DFT results

## ZrMn6AlSn5 in P-6m2
BEEF-vdW results
DOS near EF (about ±0.4 eV): 0.594 states/eV per atom
spin polarization around the Fermi energy: 2.07 %
max. atomic spin moment ms: 2.228 μ_B

## Sn4S3Se2Te3 in P3m1, neutral S monovacancy (site 1 of 3), supercell of 36 atoms
HSE06+D3(BJ) results
DOS near EF (about ±0.4 eV): 0.147 states/eV per atom

## InSb2Te3Se in Pm
rev-vdW-DF2 results
DOS near EF (about ±0.4 eV): 0.382 states/eV per atom
mixing enthalpy with respect to R-3m InSb2Te4 and R-3m InSb2Se4: 7.535 meV/atom

## Ti6CoS2 in P31m
v2-sregTM results
DOS near EF (about ±0.4 eV): 0.741 states/eV per atom

## MnIr2Al3 in P4/mmm, Ge dopant on an Al site (8-fold site), on 1 of 12 sublattice sites
DFT-r2SCAN results
DOS near EF (about ±0.4 eV): 0.270 states/eV per atom
spin polarization around the Fermi energy: -24.15 %
M_tot per cell: 10.99 μ_B
max. atomic spin moment ms: 3.035 μ_B

## Ti2Pd9Ge in P4/mmm, Li dopant on a Pd site (site 3 of 4), on 1 of 36 sublattice sites
DFT-r2SCAN results
DOS near EF (about ±0.4 eV): 0.356 states/eV per atom

## HfTiNi2Si2 in Pmn2_1
TM results
DOS near EF (about ±0.4 eV): 0.474 states/eV per atom

## Sr2Rh5Zn5 in Pmmm
DFT-r2SCAN results
DOS near EF (about ±0.4 eV): 0.561 states/eV per atom